V$_2$CSn MAX phase by HSE06 hybrid DFT → calculated band gap 0.0 eV
Li$_2$BeSnSe$_4$ (I$\bar{4}$, No. 82) by PET-OMAD-S (machine-learned potential) → V/N 23 A^3/atom
MgTiZr$_2$C (P4/mmm, No. 123) by SCAN → formation energy from the elements -0.4 eV atom⁻¹
ordered BaLaCuS$_2$Te$_{0.5}$Se$_{0.5}$ (Amm2, No. 38) by DFT (PBEsol) (remark: doubtful) → directional harmonic mean hole mass ⟨1/m$_h$*⟩⁻¹ 0.656 mₑ
Ba3S2Se (P-3m1) by revTPSS → conduction-band effective mass 0.42 mₑ
SrCu$_2$F$_6$ (P$\bar{3}$1m, No. 162), using the SrNi$_2$F$_6$ cell parameters by r2SCAN meta-GGA → magnetization M 0.2 μB per atom
Ca$_2$YCu$_3$ (P4/mmm, No. 123), using the Ca$_2$YZn$_3$ cell parameters by r2SCAN meta-GGA (remark: doubtful) → Drude plasma frequency for light polarized along c 3.898 eV
ordered Ba$_{0.75}$Ca$_{0.25}$Se (P4/mmm, No. 123), -1.5% axial strain in the [110] direction by r2SCAN meta-GGA → V/N 34 A^3/atom
ZnTlAlSe$_3$Te (P1, No. 1), under biaxial strain of -0.5% in the (001) plane by HSE06 hybrid DFT → calculated lowest direct band-gap energy E$_{dir}$ 1.380 eV, E$_{strain}$ 0.258 meV per atom, half-trace of the in-plane stress tensor (compression negative) -0.297 GPa
monoclinic YCuSnS3 (No. 11) by HSE06 hybrid DFT → formation energy from the elements -1.2 eV atom⁻¹
ZrTiMoLi (F$\bar{4}$3m, No. 216) by HSE06 hybrid DFT → average DOS within approximately ±0.2 eV of the Fermi level 0.564 states/eV per atom, mean Fermi velocity ⟨v$_F$⟩ 4.339 10⁵ m/s
Ru$_2$AlCu (R$\bar{3}$m, No. 166), using the Ru$_2$NiCu cell parameters by r²SCAN+rVV10 → mean Fermi velocity ⟨v$_F$⟩ 3.132 10⁵ m/s
Rb$_4$HI$_3$ (Cmmm, No. 65) by HSE06 hybrid DFT → calculated band gap 4.2 eV
PtCu$_2$Ga (P4/mmm, No. 123) by HSE06 hybrid DFT (remark: doubtful: differences from other cells or methods may come from unequal k-meshes, smearings or other settings; without LO-TO splitting) → ω$_{max}$(Γ) 215 cm⁻¹
RbNa$_2$SbSeS$_3$ (Cm, No. 8) by PET-OMAD-S+D3(BJ) (machine-learned potential) → V/N 25 A^3/atom
PdSe2 (Pa-3) by DFT (PBEsol) → longitudinal wave speed c$_L$ in a polycrystal 4.170 km/s, polycrystalline transverse sound velocity 1.805 km/s, Debye temperature derived from elastic moduli 225.9 K
NiAuIn$_2$ (P$\bar{3}$m1, No. 164) by OFR2 → formation energy from the elements -0.2 eV atom⁻¹
SrAc2S2H4 (I4/mmm) by M06-2X → calculated lowest direct band-gap energy E$_{dir}$ 5.298 eV
Mo$_3$AlGa$_2$Sb$_3$ (Fmm2, No. 42) by DFT (PBEsol) (remark: without LO-TO splitting) → ω$_{max}$(Γ) 326 cm⁻¹
Sb$_4$O$_4$TeS (Cmmm, No. 65) by r2SCAN meta-GGA → density 6.750 g/cm^3, ⟨d$_{NN}$⟩ 2.449 Å, a 5.387 Å, cell parameter along the b axis 12.06 Å, cell length c 5.385 Å, mean bond length between the Sb site and its 4 nearest neighbours 2.257 Å
Al$_2$BP$_2$As (I$\bar{4}$m2, No. 119), under biaxial strain of -2.4% in the (001) plane by r2SCAN meta-GGA → calculated lowest direct band-gap energy E$_{dir}$ 1.109 eV
MoHgInF$_6$ (P312, No. 149) by r2SCAN meta-GGA → magnetization M 0.1 μB per atom
BaCaPtGa (R3m, No. 160) by HSE06 hybrid DFT → calculated band gap 0.0 eV
SrFe2O6 (P-31m) by OFR2 (remark: not the ground state; doubtful) → conduction-band effective mass 1.50 mₑ